Ta5W2VC8 in Cm, no. 8, neutral carbon vacancy (Vac_C) (next to 3 Ta and 3 W), 48-atom cell, chemical potentials of the pure elements / r²SCAN+SOC / defect formation enthalpy ΔHf -0.09 eV